Relaxed structures from a DFT study of Al(iPr-amd) adsorbed on Al/Cu-terminated η2-CuAl(001) (axes b < c < a)

They can include metastable forms and reference structures, such as a clean host or a free molecule. Learned potentials proposed many of the starting structures, and made any amorphous part.

A slab (Al73C8Cu66H17N2), relaxed in rev-vdW-DF2 with the first 96 atoms held:
166
Lattice="12.7364 0 0 -3.9308 11.6078 0 0 0 30" pbc="T T F"
Al 2.988 1.012 6
Al 9.356 1.012 6
Cu 0.957 2.48 6.026
Cu 7.325 2.48 6.026
Al 1.677 4.881 6
Al 8.045 4.881 6
Cu -0.354 6.35 6.026
Cu 6.015 6.35 6.026
Al 0.367 8.75 6
Al 6.735 8.75 6
Cu -1.664 10.219 6.026
Cu 4.704 10.219 6.026
Al 0.236 0.08 6.053
Al 6.604 0.08 6.053
Al -1.074 3.949 6.053
Al 5.294 3.949 6.053
Al -2.385 7.819 6.053
Al 3.984 7.819 6.053
Cu 3.058 3.192 7.314
Cu 9.426 3.192 7.314
Cu 1.748 7.061 7.314
Cu 8.116 7.061 7.314
Cu 0.438 10.931 7.314
Cu 6.806 10.931 7.314
Cu 5.284 1.789 7.399
Cu 11.652 1.789 7.399
Cu 3.973 5.659 7.399
Cu 10.341 5.659 7.399
Cu 2.663 9.528 7.399
Cu 9.031 9.528 7.399
Al 0.909 2.464 8.638
Al 7.277 2.464 8.638
Al -0.401 6.334 8.638
Al 5.967 6.334 8.638
Al -1.711 10.203 8.638
Al 4.657 10.203 8.638
Al 3.487 1.181 8.86
Al 9.855 1.181 8.86
Al 2.177 5.05 8.86
Al 8.545 5.05 8.86
Al 0.866 8.919 8.86
Al 7.235 8.919 8.86
Al 4.754 3.767 9.083
Al 11.123 3.767 9.083
Al 3.444 7.636 9.083
Al 9.812 7.636 9.083
Al 2.134 11.505 9.083
Al 8.502 11.505 9.083
Cu 1.69 0.572 10.321
Cu 8.059 0.572 10.321
Cu 0.38 4.442 10.321
Cu 6.748 4.442 10.321
Cu -0.93 8.311 10.321
Cu 5.438 8.311 10.321
Cu 2.605 3.039 10.406
Cu 8.974 3.039 10.406
Cu 1.295 6.908 10.406
Cu 7.663 6.908 10.406
Cu -0.015 10.777 10.406
Cu 6.353 10.777 10.406
Al 3.986 1.35 11.72
Al 10.354 1.35 11.72
Al 0.37 2.282 11.668
Al 6.738 2.282 11.668
Cu 4.707 3.75 11.694
Cu 11.075 3.75 11.694
Al 2.676 5.219 11.72
Al 9.044 5.219 11.72
Al -0.941 6.151 11.668
Al 5.427 6.151 11.668
Cu 3.397 7.62 11.694
Cu 9.765 7.62 11.694
Al 1.366 9.088 11.72
Al 7.734 9.088 11.72
Al -2.251 10.02 11.668
Al 4.117 10.02 11.668
Cu 2.086 11.489 11.694
Cu 8.455 11.489 11.694
Cu 1.75 0.593 12.982
Cu 8.119 0.593 12.982
Cu 0.44 4.462 12.982
Cu 6.808 4.462 12.982
Cu -0.87 8.331 12.982
Cu 5.498 8.331 12.982
Cu 2.666 3.059 13.067
Cu 9.034 3.059 13.067
Cu 1.355 6.928 13.067
Cu 7.723 6.928 13.067
Cu 0.045 10.798 13.067
Cu 6.413 10.798 13.067
Al 4.659 3.734 14.305
Al 11.028 3.734 14.305
Al 3.349 7.604 14.305
Al 9.717 7.604 14.305
Al 2.039 11.473 14.305
Al 8.407 11.473 14.305
Al 0.855 2.442 14.541
Al 7.218 2.432 14.539
Al -0.471 6.302 14.521
Al 5.896 6.319 14.545
Al -1.761 10.184 14.547
Al 4.635 10.193 14.6
Al 7.201 8.88 14.73
Al 3.425 1.163 14.754
Al 9.784 1.191 14.768
Al 2.108 5.036 14.766
Al 8.478 5.028 14.782
Al 0.811 8.876 14.831
Cu 5.435 1.843 16.055
Cu 11.8 1.839 16.059
Cu -0.091 4.269 16.142
Cu 4.114 5.714 16.068
Cu 10.498 5.709 16.073
Cu 2.833 9.559 16.086
Cu 9.195 9.579 16.069
Cu 1.203 0.413 16.162
Cu 7.606 0.374 16.212
Cu 6.279 4.276 16.171
Cu -1.389 8.145 16.17
Cu 4.94 8.177 16.217
Al 3.977 3.502 17.131
Al 9.054 7.372 17.145
Al 7.709 11.241 17.134
Al 1.325 11.252 17.091
Al 10.371 3.508 17.155
Cu 7.086 8.861 17.203
Cu 3.301 1.126 17.258
Cu 9.703 1.135 17.291
Al 1.308 2.598 17.326
Al 7.712 2.594 17.302
Cu 2.005 4.968 17.275
Cu 8.39 4.989 17.302
Al 0.053 6.46 17.284
Al 6.393 6.474 17.285
Al -1.327 10.346 17.342
Al 2.755 7.298 17.433
Cu 0.671 8.861 17.388
Al 5.086 10.357 17.574
Al 2.532 9.475 18.851
H 5.382 8.087 19.402
H 4.964 1.516 19.504
N 4.455 9.928 19.455
H 7.18 9.825 19.84
C 5.249 8.86 20.179
N 2.608 10.915 20.227
H 6.481 2.061 20.257
C 3.917 10.919 20.297
H -0.115 10.988 20.285
C 5.515 1.572 20.456
C 6.643 9.289 20.637
H 9.654 0.375 20.697
H 7.229 8.388 20.876
H 3.467 7.886 20.984
C 5.683 0.175 21.055
H 4.941 2.208 21.146
C 8.677 0.203 21.164
H 8.185 1.17 21.32
C 4.45 8.246 21.328
C 0.403 11.095 21.251
H 6.618 9.919 21.537
H 5 7.383 21.732
H 0.526 10.095 21.691
H 3.698 0.089 21.916
H 6.176 0.267 22.041
H 4.295 8.958 22.155
H 4.91 11.354 22.156

A slab (Al73C8Cu66H17N2), relaxed in rev-vdW-DF2 with the first 96 atoms held:
166
Lattice="12.7364 0 0 -3.9308 11.6078 0 0 0 30" pbc="T T F"
Al 2.988 1.012 6
Al 9.356 1.012 6
Cu 0.957 2.48 6.026
Cu 7.325 2.48 6.026
Al 1.677 4.881 6
Al 8.045 4.881 6
Cu -0.354 6.35 6.026
Cu 6.015 6.35 6.026
Al 0.367 8.75 6
Al 6.735 8.75 6
Cu -1.664 10.219 6.026
Cu 4.704 10.219 6.026
Al 0.236 0.08 6.053
Al 6.604 0.08 6.053
Al -1.074 3.949 6.053
Al 5.294 3.949 6.053
Al -2.385 7.819 6.053
Al 3.984 7.819 6.053
Cu 3.058 3.192 7.314
Cu 9.426 3.192 7.314
Cu 1.748 7.061 7.314
Cu 8.116 7.061 7.314
Cu 0.438 10.931 7.314
Cu 6.806 10.931 7.314
Cu 5.284 1.789 7.399
Cu 11.652 1.789 7.399
Cu 3.973 5.659 7.399
Cu 10.341 5.659 7.399
Cu 2.663 9.528 7.399
Cu 9.031 9.528 7.399
Al 0.909 2.464 8.638
Al 7.277 2.464 8.638
Al -0.401 6.334 8.638
Al 5.967 6.334 8.638
Al -1.711 10.203 8.638
Al 4.657 10.203 8.638
Al 3.487 1.181 8.86
Al 9.855 1.181 8.86
Al 2.177 5.05 8.86
Al 8.545 5.05 8.86
Al 0.866 8.919 8.86
Al 7.235 8.919 8.86
Al 4.754 3.767 9.083
Al 11.123 3.767 9.083
Al 3.444 7.636 9.083
Al 9.812 7.636 9.083
Al 2.134 11.505 9.083
Al 8.502 11.505 9.083
Cu 1.69 0.572 10.321
Cu 8.059 0.572 10.321
Cu 0.38 4.442 10.321
Cu 6.748 4.442 10.321
Cu -0.93 8.311 10.321
Cu 5.438 8.311 10.321
Cu 2.605 3.039 10.406
Cu 8.974 3.039 10.406
Cu 1.295 6.908 10.406
Cu 7.663 6.908 10.406
Cu -0.015 10.777 10.406
Cu 6.353 10.777 10.406
Al 3.986 1.35 11.72
Al 10.354 1.35 11.72
Al 0.37 2.282 11.668
Al 6.738 2.282 11.668
Cu 4.707 3.75 11.694
Cu 11.075 3.75 11.694
Al 2.676 5.219 11.72
Al 9.044 5.219 11.72
Al -0.941 6.151 11.668
Al 5.427 6.151 11.668
Cu 3.397 7.62 11.694
Cu 9.765 7.62 11.694
Al 1.366 9.088 11.72
Al 7.734 9.088 11.72
Al -2.251 10.02 11.668
Al 4.117 10.02 11.668
Cu 2.086 11.489 11.694
Cu 8.455 11.489 11.694
Cu 1.75 0.593 12.982
Cu 8.119 0.593 12.982
Cu 0.44 4.462 12.982
Cu 6.808 4.462 12.982
Cu -0.87 8.331 12.982
Cu 5.498 8.331 12.982
Cu 2.666 3.059 13.067
Cu 9.034 3.059 13.067
Cu 1.355 6.928 13.067
Cu 7.723 6.928 13.067
Cu 0.045 10.798 13.067
Cu 6.413 10.798 13.067
Al 4.659 3.734 14.305
Al 11.028 3.734 14.305
Al 3.349 7.604 14.305
Al 9.717 7.604 14.305
Al 2.039 11.473 14.305
Al 8.407 11.473 14.305
Al 0.848 2.445 14.538
Al -0.469 6.307 14.548
Al 4.586 10.179 14.528
Al 7.252 2.446 14.592
Al 5.953 6.313 14.602
Al -1.759 10.189 14.554
Al 9.813 1.135 14.759
Al 3.433 1.182 14.782
Al 2.107 5.028 14.76
Al 8.49 5.027 14.767
Al 0.805 8.884 14.777
Al 7.171 8.934 14.762
Cu 4.111 5.682 16.013
Cu 11.812 1.841 16.067
Cu 5.431 1.888 16.112
Cu 6.303 4.247 16.123
Cu 10.481 5.691 16.089
Cu 4.968 8.149 16.148
Cu 2.821 9.569 16.072
Cu 9.192 9.581 16.068
Cu 1.23 0.425 16.166
Cu 7.586 0.424 16.166
Cu -0.102 4.275 16.186
Cu -1.411 8.141 16.183
Al 1.324 11.232 17.041
Al 8.981 7.344 17.082
Al 10.311 3.475 17.155
Al 2.713 7.365 17.165
Al 7.768 11.249 17.166
Cu 9.724 1.1 17.268
Cu 3.335 1.155 17.293
Al 1.401 2.641 17.282
Cu 8.328 4.947 17.304
Cu 2.027 5.007 17.269
Al 0.022 6.469 17.318
Cu 0.705 8.853 17.294
Cu 7.08 8.874 17.274
Al 5.097 10.345 17.271
Al -1.302 10.352 17.334
Al 6.284 6.517 17.439
Al 4.108 3.614 17.549
Al 7.687 2.474 17.576
Al 6.216 4.384 18.975
H 5.526 1.133 19.09
N 7.011 2.481 19.521
H 3.814 11.477 19.581
H 9.643 6.113 19.723
C 6.165 1.328 19.972
H 2.302 10.79 20.22
C 6.924 0.037 20.294
N 7.572 4.433 20.438
H 7.38 7.161 20.354
C 7.753 3.135 20.502
H 10.295 4.756 20.659
C 9.699 5.678 20.733
H 4.644 2.627 20.836
H 9.253 1.678 20.906
C 5.222 1.73 21.106
H 7.34 0.036 21.311
H 4.509 0.914 21.297
C 8.29 5.41 21.269
C 7.471 6.696 21.348
H 10.227 6.384 21.391
C 8.657 2.421 21.456
H 6.458 6.499 21.729
H 5.766 1.926 22.045
H 9.333 3.113 21.97
H 7.963 7.415 22.018
H 8.077 1.88 22.22
H 8.371 4.99 22.289

A slab (Al73C8Cu66H17N2), relaxed in rev-vdW-DF2 with the first 96 atoms held:
166
Lattice="12.7364 0 0 -3.9308 11.6078 0 0 0 30" pbc="T T F"
Al 2.988 1.012 6
Al 9.356 1.012 6
Cu 0.957 2.48 6.026
Cu 7.325 2.48 6.026
Al 1.677 4.881 6
Al 8.045 4.881 6
Cu -0.354 6.35 6.026
Cu 6.015 6.35 6.026
Al 0.367 8.75 6
Al 6.735 8.75 6
Cu -1.664 10.219 6.026
Cu 4.704 10.219 6.026
Al 0.236 0.08 6.053
Al 6.604 0.08 6.053
Al -1.074 3.949 6.053
Al 5.294 3.949 6.053
Al -2.385 7.819 6.053
Al 3.984 7.819 6.053
Cu 3.058 3.192 7.314
Cu 9.426 3.192 7.314
Cu 1.748 7.061 7.314
Cu 8.116 7.061 7.314
Cu 0.438 10.931 7.314
Cu 6.806 10.931 7.314
Cu 5.284 1.789 7.399
Cu 11.652 1.789 7.399
Cu 3.973 5.659 7.399
Cu 10.341 5.659 7.399
Cu 2.663 9.528 7.399
Cu 9.031 9.528 7.399
Al 0.909 2.464 8.638
Al 7.277 2.464 8.638
Al -0.401 6.334 8.638
Al 5.967 6.334 8.638
Al -1.711 10.203 8.638
Al 4.657 10.203 8.638
Al 3.487 1.181 8.86
Al 9.855 1.181 8.86
Al 2.177 5.05 8.86
Al 8.545 5.05 8.86
Al 0.866 8.919 8.86
Al 7.235 8.919 8.86
Al 4.754 3.767 9.083
Al 11.123 3.767 9.083
Al 3.444 7.636 9.083
Al 9.812 7.636 9.083
Al 2.134 11.505 9.083
Al 8.502 11.505 9.083
Cu 1.69 0.572 10.321
Cu 8.059 0.572 10.321
Cu 0.38 4.442 10.321
Cu 6.748 4.442 10.321
Cu -0.93 8.311 10.321
Cu 5.438 8.311 10.321
Cu 2.605 3.039 10.406
Cu 8.974 3.039 10.406
Cu 1.295 6.908 10.406
Cu 7.663 6.908 10.406
Cu -0.015 10.777 10.406
Cu 6.353 10.777 10.406
Al 3.986 1.35 11.72
Al 10.354 1.35 11.72
Al 0.37 2.282 11.668
Al 6.738 2.282 11.668
Cu 4.707 3.75 11.694
Cu 11.075 3.75 11.694
Al 2.676 5.219 11.72
Al 9.044 5.219 11.72
Al -0.941 6.151 11.668
Al 5.427 6.151 11.668
Cu 3.397 7.62 11.694
Cu 9.765 7.62 11.694
Al 1.366 9.088 11.72
Al 7.734 9.088 11.72
Al -2.251 10.02 11.668
Al 4.117 10.02 11.668
Cu 2.086 11.489 11.694
Cu 8.455 11.489 11.694
Cu 1.75 0.593 12.982
Cu 8.119 0.593 12.982
Cu 0.44 4.462 12.982
Cu 6.808 4.462 12.982
Cu -0.87 8.331 12.982
Cu 5.498 8.331 12.982
Cu 2.666 3.059 13.067
Cu 9.034 3.059 13.067
Cu 1.355 6.928 13.067
Cu 7.723 6.928 13.067
Cu 0.045 10.798 13.067
Cu 6.413 10.798 13.067
Al 4.659 3.734 14.305
Al 11.028 3.734 14.305
Al 3.349 7.604 14.305
Al 9.717 7.604 14.305
Al 2.039 11.473 14.305
Al 8.407 11.473 14.305
Al 0.842 2.438 14.548
Al 5.897 6.31 14.528
Al -1.772 10.184 14.538
Al 7.263 2.444 14.602
Al -0.448 6.32 14.554
Al 4.631 10.184 14.591
Al 3.418 1.159 14.761
Al 9.801 1.159 14.766
Al 2.116 5.015 14.777
Al 8.481 5.065 14.762
Al 0.813 8.92 14.783
Al 7.193 8.874 14.759
Cu 5.422 1.813 16.014
Cu 7.614 0.378 16.123
Cu 11.792 1.822 16.087
Cu 6.279 4.28 16.148
Cu 4.131 5.7 16.073
Cu 10.502 5.713 16.068
Cu 2.812 9.628 16.114
Cu 9.192 9.579 16.067
Cu 1.209 0.406 16.186
Cu -0.099 4.272 16.183
Cu -1.389 8.164 16.166
Cu 4.966 8.163 16.165
Al 2.637 7.364 17.044
Al 10.292 3.476 17.08
Al 4.025 3.497 17.165
Al 9.079 7.381 17.166
Al 7.691 11.214 17.153
Cu 3.339 1.138 17.27
Cu 9.64 1.08 17.3
Al 1.334 2.6 17.317
Cu 2.017 4.984 17.294
Cu 8.391 5.005 17.274
Al 0.01 6.483 17.334
Al 6.408 6.476 17.271
Cu 7.104 8.839 17.267
Cu 0.716 8.895 17.296
Al -1.217 10.38 17.281
Al 7.595 2.649 17.44
Al 5.067 10.214 17.571
Al 1.492 11.355 17.553
Al 7.536 0.521 18.981
H 2.899 8.892 19.11
N 4.403 10.229 19.518
H 5.11 7.607 19.57
H 10.967 2.269 19.704
C 3.552 9.084 19.982
H 3.605 6.94 20.244
C 4.305 7.789 20.298
N 8.911 0.569 20.432
H 8.705 3.295 20.37
C 5.163 10.88 20.489
H 11.637 0.905 20.616
C 11.037 1.823 20.708
H 6.661 9.412 20.858
H 2.058 10.4 20.867
C 2.632 9.498 21.13
C 9.637 1.544 21.261
H 4.742 7.79 21.307
H 1.915 8.69 21.336
H 11.571 2.524 21.366
C 8.813 2.825 21.36
C 6.085 10.161 21.422
H 7.807 2.621 21.756
H 6.78 10.85 21.913
H 9.312 3.541 22.028
H 3.193 9.693 22.059
H 5.522 9.628 22.203
H 9.734 1.116 22.275
